Computed values

compound	symmetry	case	functional	formation energy [eV]
SrHfTeO6	P312	neutral O vacancy, O-rich	r²SCAN	3.45
hexagonal Mg2Ti3O8	#186	neutral missing titanium atom (v_Ti), Ti-rich	r²SCAN	12.92
tetragonal SrIr2Si2	#139	neutral missing strontium atom (v_Sr), Sr-rich	r²SCAN	3.43
rhombohedral Ni7Ti9O24	#146	neutral missing oxygen atom (v_O), O-rich	r²SCAN	5.32
inverse spinel Mg2TiO4	#74	neutral missing oxygen atom (v_O), O-rich	r²SCAN	6.25
MnRu2Ga3	P-3m1	neutral Mn vacancy, Mn-rich	r²SCAN	0.32
Mo6NiZn3N2	R32	neutral N vacancy, N-rich	r²SCAN	1.84
triclinic Mn3Nb8O16	#2	neutral missing oxygen atom (v_O), O-rich	r²SCAN	5.47
NaCa2Mg8Rh4	I4/mmm	neutral Rh vacancy, Rh-rich	r²SCAN	-0.28
rhombohedral Cu3VTe3Se	#160	neutral missing copper atom (Va_Cu), Cu-rich	r²SCAN+rVV10	0.72
cubic Pr3Ag3Sb4	#220	neutral missing silver atom (v_Ag), Ag-rich	r²SCAN+rVV10	0.36
double perovskite Sr2AlTaO6	Fm-3m	neutral O vacancy, O-rich	r²SCAN	7.06
orthorhombic CsTaMoSe2S2	#25	neutral missing sulfur atom (v_S), S-rich	r²SCAN+rVV10	3.43
monoclinic Mg4TiMo3O12	#8	neutral missing titanium atom (v_Ti), Ti-rich	r²SCAN	13.84
Zr24IrO47	P1	neutral O vacancy, O-rich	r²SCAN	3.47
monoclinic Nb49Ge23	#6	neutral missing niobium atom (v_Nb), Nb-rich	r²SCAN	-0.19